First-principles data

With DFT-PBEsol, we obtain for Cd3AlTi12P2 in #174 a density of states within about 0.4 eV of the Fermi level of 1.270 states/eV per atom and an energy of mixing from Ti6Cd2P and Ti6Al2P in the P-62m structure of 6.246 meV/atom.

With SevenNet-0 (machine-learned potential), we obtain for NiCaSb2 in #129 a lowest optical phonon at the zone centre (negative if imaginary) of -58.14 cm⁻¹.

With DFT (r2SCAN), we obtain for Pb6S2Te3Se in #5 (remark: doubtful) a mean electron mass of 0.17 electron masses.

With HISS, we obtain for a Nb-on-Zr substitution (NbZr) in ZrTi2CrN4 in #123 (1 in 4) a largest spin moment on one atom of 2.602 μB.